Simulation summary

Crystal & Symmetry & Case & Theory & Remark & Total magnetic moment difference (cell with one vacancy minus perfect cell) [μB] \\
\hline
LiSrSb & Pnma & neutral missing Sr atom & r2SCAN meta-GGA & - & 0.00 \\
MgNiSiO4 olivine & - & neutral missing O atom & r2SCAN+U & - & 0.00 \\
MgZnSnO4 & Imma & neutral missing Zn atom & r2SCAN meta-GGA & - & 2 \\
Mn2TaSe6 & P-31m & neutral missing Ta atom & r2SCAN meta-GGA & - & -4.99 \\
6H-perovskite Ba3MgRu2O9 & - & neutral missing O atom & r2SCAN meta-GGA & - & 0.00 \\
Ag2HgSnTeSe3 & Cm & neutral missing Te atom & r2SCAN+rVV10 & - & 0.00 \\
YFeAl5 & P4/mmm & neutral missing Fe atom & r2SCAN meta-GGA & - & 2.09 \\
PbTb2Te4 & P2/m & neutral missing Te atom & r2SCAN+rVV10 & 4f moments left out & 0.00 \\
Li2CdGeS4 & Pmn21 & neutral missing Cd atom & r2SCAN meta-GGA & - & 0.00 \\
calcite-type gallium borate & - & neutral missing O atom & HSE06 hybrid DFT & - & 0.00 \\
TmHfN2 & P4/mmm & neutral missing N atom & r2SCAN meta-GGA & 4f moments left out & 0.00 \\
LiCa3SbO6 & R-3c & neutral missing O atom & r2SCAN meta-GGA & - & 0.00 \\
Li3FeN2 (lithium iron nitride) & Ibam & neutral missing N atom & r2SCAN meta-GGA & - & 1 \\
Ag2HgGeTe2S2 & P1 & neutral Ag vacancy & r2SCAN meta-GGA & - & 0.00 \\
ZnBeSe2 & I-42d & neutral missing Se atom & HSE06 hybrid DFT & - & 0.00 \\
Ta2MnAl3 & R-3m & neutral missing Mn atom & r2SCAN meta-GGA & - & 3.09 \\
BaPtAl6 & Imm2 & neutral missing Ba atom & r2SCAN meta-GGA & - & 0.00 \\
ZnInAsTe & R3m & neutral missing Te atom & r2SCAN+rVV10 & - & 0.00 \\
YPdZn & Pnma & neutral missing Zn atom & r2SCAN meta-GGA & - & 0.00 \\
CdAlSbTe & R3m & neutral Cd vacancy & r2SCAN+rVV10 & - & 0.97 \\
Cu2BeSiTe4 & I-4 & neutral Cu vacancy & r2SCAN+rVV10 & - & 0.00 \\
Bi2O2Se (bismuth oxyselenide) & I4/mmm & neutral missing Bi atom & r2SCAN+rVV10 & unsure & 0.00 \\
Na3SrMnN3 & R-3 & neutral missing N atom & r2SCAN meta-GGA & - & 1 \\
PbCuPdSe3 & P212121 & neutral missing Se atom & r2SCAN meta-GGA & - & 0.00 \\
CaNb2Ir2 & I4/mmm & neutral missing Nb atom & r2SCAN meta-GGA & - & 0.00 \\
Au2HfAl & Fm-3m & neutral missing Al atom & r2SCAN meta-GGA & - & 0.00 \\
Li4Co2Si3O10 & C2/c & neutral O vacancy & r2SCAN+U & - & 0.00 \\
GeSiTe3 & P21/c & neutral Te vacancy & r2SCAN meta-GGA & - & 0.00 \\
Y4N2Se2S & C2/m & neutral missing N atom & r2SCAN meta-GGA & - & 0.00 \\
KTlO & C2/m & neutral missing O atom & r2SCAN+rVV10 & - & 0.00 \\
Ba2InO & Cmcm & neutral missing In atom & r2SCAN+rVV10 & - & 0.00 \\
In6Se7 & P21/m & neutral missing In atom & r2SCAN+rVV10 & - & 0.00 \\